Computed values

## an O vacancy with added N near the interface of amorphous HfO2 on amorphous In3GaZn2O8, 0.0 Å into the amorphous HfO2 from interface 2
HISS results
remark: one site in one model; includes a wider rearrangement of the stack; a lower structure may be missing; not checked against measurements
detachment energy of nitrogen as a free atom, with the charge state staying at +2: 2.20 eV
energy released on binding a free N atom, with the Fermi level at the valence-band maximum of amorphous In3GaZn2O8: 5.61 eV
binding energy of N relative to a free N atom (positive if bound), Fermi level at midgap of amorphous In3GaZn2O8: 2.43 eV
energy gain on capture of a free N atom (positive if bound), Fermi level at the a-In3GaZn2O8 conduction band minimum: 3.82 eV

## CuAu-type In0.5Ga0.5As, In vacancy (VIn), net spin 1 μB at charge 0 and 2 μB at charge -1
HSE06 results
remark: a lower electronic state was found; such values missed their lab check
relaxation energy in charge state 0, from the equilibrium geometry of charge state -1: 0.07 eV
Huang–Rhys factor in charge state 0, starting from the geometry of charge state -1: 7.6
ħΩ (charge 0, 0/-1 configuration coordinate): 7 meV
relaxation energy in charge state -1, from the equilibrium geometry of charge state 0: 0.39 eV
Huang–Rhys factor in charge state -1, starting from the geometry of charge state 0: 47
ħΩ (charge -1, 0/-1 configuration coordinate): 8 meV

## amorphous In2O3, O atom (neighbours In at 2.10 Å (which has 4 O), In at 2.14 Å (6 O), In at 2.17 Å (5 O), In at 2.52 Å (6 O); 2.51 Å from the defect) at an O vacancy holding one H (charge 0; as H on metal; the missing O was bonded to 3 In; nearest metals In at 1.6 Å, In at 2.1 Å, In at 2.4 Å, In at 3.1 Å and In at 3.8 Å)
HSE06 on r2SCAN geometries results
remark: not checked against measurements; a learned potential made the glass; this form is never the stable one in HSE06
isotropic ¹⁷O hyperfine constant a_iso: -67.1 MHz
smallest-magnitude principal value of the ¹⁷O hyperfine tensor: -56.1 MHz
principal value of A(¹⁷O) with the second-largest magnitude: -56.1 MHz
oxygen-17 principal hyperfine parameter A of largest magnitude: -89.0 MHz

## pristine molybdenum (110) substrate, C atom (in CO; bonded to O, and to 3 Mo of the surface; one of 2 alike) of the adsorbed product of the step W(CO)5* → W(CO)4* + CO* (earlier: W(CO)6 dissociates at its bond to CO), coverage 0.89 per nm²
r2SCAN on r2SCAN+rVV10 geometries results
remark: the product may have lower forms
ground-state q_Bader(C): 0.12 e
net Bader charge of the core-ionized carbon atom, core-hole charge included: -0.48 e
ΔN_Bader of the adsorbate (core-hole state minus ground state, overestimates charge transfer): 1.11
initial-state C 1s CLS range over like atoms (max − min): 0.06 eV

## co-substituted Mg/Hf pair on two Al sites at the 180° ferroelectric domain wall parallel to (10-10) in wurtzite AlN, the zigzag inversion boundary IDB*, charge 0, defect at (0.333, 0.667, 0) and (-0.333, 0.333, -0.5) of the non-polar parent's cell, one defect per 93 Å² of wall, wall moving held flat
r2SCAN on r2SCAN+rVV10 geometries results
remark: not checked against measurements
overall migration barrier of the domain wall past the defect in the easier direction: 3.158 eV
ΔE_barrier for the DW to pass the defect, overall, harder direction: 3.248 eV
pristine-wall migration barrier for the same area of wall: 3.110 eV

## Si–O bond cleavage in SiF3-OSi(OH)2F (a cluster model of SiO2) by HF together with H3O⁺ in aqueous solution, 3 further explicit waters, etchant at 1 mol/L, its parts already together, associative path
ωB97M-V/SMD//B3LYP-D4 results
remark: this method missed its lab check
G(product complex) − G(separated reactants) at 25 °C: 29.9 kJ mol⁻¹

## diamond cubic Si (Fd-3m), Re on Si's site, charge 0, spin 1/2, about D2d symmetry, nucleus: Si with 4 Si at 2.35 to 2.37 Å, 3.86 Å from the atom with the most spin, mean of 4 alike
HSE06 results
remark: a mean over unlike nuclei or directions
net spin within the atom's Voronoi cell: 0.006 electrons
l = 0 projected spin population in the atom's PAW sphere: 0.001 electrons
N_p↑ − N_p↓ in the atom's PAW sphere: 0.003 electrons

## polar orthorhombic (Pca21) Hf0.5Zr0.5O2 with Y on 6.25% of the cation sites and compensating vacancies on 1.56% of the O sites, (111) film at 0% biaxial strain, one quasi-random Hf15Zr15Y2O63 cell, uniform polarization reversal through the tetragonal structure
PBEsol results
remark: the same calculation in r2SCAN+rVV10 missed its lab check; real films switch at far lower fields
homogeneous-switching coercive field from the path's steepest slope, forward: 10.2 MV/cm
intrinsic coercive field from the maximum slope of the switching path, backward: 8.6 MV/cm

## cubic TiC (Fm-3m, #225), Co impurity, rich limits set by the pure elements or spontaneous vacancies, ignoring other compounds
r2SCAN results
remark: this method missed its lab check; this route is in doubt
equilibrium activation energy for diffusion by the Ti vacancy mechanism, relative to its most stable site (Ti-rich limit): 9.87 eV
equilibrium activation energy Q for diffusion via C vacancies in the Ti-rich limit, measured from its lowest-energy site: 2.49 eV
equilibrium activation energy Q for diffusion via Ti vacancies in the C-rich limit, measured from its lowest-energy site: 9.07 eV
equilibrium activation energy for diffusion by the C vacancy mechanism, relative to its most stable site (C-rich limit): 4.88 eV

## tausonite (TiSrO3), interstitial W (W_i)
r2SCAN with HSE06 band edges results
remark: a lower state may be missing; a further charge may be stable
max. stable charge state q: 6 e
lowest value of q among the stable charge states: 0.00 e

## hydrolysis of the Si–C bond in Si(OH)2F-CH2SiH3 (a cluster model of SiC or SiCO) by water in aqueous solution, 3 further explicit waters, in pure water, associative path
ωB97M-V/C-PCM//B3LYP-D4 results
remark: this method missed its lab check
G(reactant complex) − G(separated reactants) at 25 °C: 11.3 kJ mol⁻¹
Gibbs free energy change for forming the intermediate adduct from the separated reactants at 25 °C: 89.5 kJ mol⁻¹
Gibbs energy at 25 °C of the second activated complex (Si–C bond scission and 3 hydrogen transfers) taking the separated reactants as zero: 176.5 kJ mol⁻¹
G(product complex) − G(separated reactants) at 25 °C: -63.3 kJ mol⁻¹

## bare W(110), reaction [C4H3N]H* + HfCp(NMe2)3 → [C4H3N]Hf(C5H5)(NMe2)2* + HNMe2 (HfCp(NMe2)3 = (cyclopentadienyl)tris(dimethylamido)hafnium) at a full inhibitor layer of pyrrole (bound by pyrrole → C4H4N* + ½ H2; 4.7 per nm²), less one molecule per cell,, 1.48 nm² cell
rev-vdW-DF2//r2SCAN+rVV10 results
remark: not checked against measurements
adsorbed-product state energy with respect to the isolated reactants: -0.40 eV
overall reaction energy, separated reactants to separated products: -0.18 eV

## the gas-phase ion-pair formation e⁻ + HfCp2H2 → HfCp2H⁺ + H⁻ + e⁻
ωB97M-V//ωB97X-D3(BJ) results
remark: not checked against measurements
thermochemical threshold E_th(0 K): 8.05 eV

## amorphous In-Ga-Zn oxide (In:Ga:Zn = 3:1:1), O atom (bonded to 2 In and 1 Ga at 1.83 to 2.19 Å), defect-free, quenched sample 4
r2SCAN results
remark: such values missed their lab check; a learned potential made the glass
¹⁷O C_Q: 5.52 MHz
EFG asymmetry parameter η: 0.69

## α-AlF3(01-12) with one added AlF3 unit, added Al atom (originally bonded to 5 F) carrying 2 acac (the surface has 2 F fewer), 1.92 nm² cell
r2SCAN+rVV10 results
remark: a state may be metastable
Bader net atomic charge (NAC) of Al: 2.62 e
summed ligand Bader charge: -1.65 e
Δz of the Al atom (positive outward): 0.69 angstrom
shortest surface bond of the Al atom: 1.76 angstrom
number of surface atoms still bonded to the Al atom: 2

## C (Fd-3m), Se on C's site
HSE06 results
max. stable charge state q: 2 e
lowest value of q among the stable charge states: -1 e